DFT results

Calculations on Al(111) with W in a quarter of its top layer with r²SCAN+rVV10 (remark: the added element's arrangement is assumed) yield a surface d-band centre of W, referenced to the Fermi energy of -0.16 eV.